one-shot HSE06 on r2SCAN+rVV10 orbitals and geometries predicts that free-standing wz-ZnO(10-10) (bulk space group P6_3mc, thickness of 6 cation layers) (p(2×1), clean surfaces, 1 substitutional Ga at Zn sites with 1 N at O sites per 34 Å² cell, dopants in the middle of the film) (remark: not checked against measurements; the k-mesh can miss a band edge) has an ionisation energy (face with the higher vacuum level) of 7.01 eV, an ionisation energy (face with the lower vacuum level) of 6.58 eV, an electron affinity (face with the higher vacuum level) of 4.73 eV, an electron affinity (face with the lower vacuum level) of 4.30 eV and a calculated band gap (counting any surface states) of 2.28 eV.